| formula | space group | method | net magnetic moment μ [μB/atom] |
|---|---|---|---|
| Gd2TaNbO8 | P2 | PBEsol+SOC | 1.2 |